First-principles data

gas-phase ion-pair formation e⁻ + Hguan → CH3CHNHC(N(CH3)2)NCH(CH3)2⁺ + CH3⁻ + e⁻, parent molecule: N,N'-diisopropyl-N'',N''-dimethylguanidine / ωB97M-V//ωB97X-D3(BJ) (remark: not checked against measurements) / thermodynamic threshold energy at 0 K 8.91 eV
the gas-phase dissociative ionization e⁻ + Mo(C6H6)(CO) → Mo(C6H6)⁺ + CO + 2 e⁻ / ωB97M-V//ωB97X-D3(BJ) (remark: not checked against measurements; far from the other functionals) / thermodynamic threshold energy at 0 K 7.69 eV
the gas-phase dissociative ionization e⁻ + SOBr2 → SBr2 + O⁺ + 2 e⁻ / CCSD(T)//ωB97X-D3(BJ) (remark: not checked against measurements) / thermodynamic threshold energy at 0 K 17.63 eV
the gas-phase dissociative ionization e⁻ + BCl2(OiPr) → BCl2⁺ + OiPr + 2 e⁻ / r2SCAN-D4//ωB97X-D3(BJ) (remark: not checked against measurements) / thermodynamic threshold energy at 0 K 13.02 eV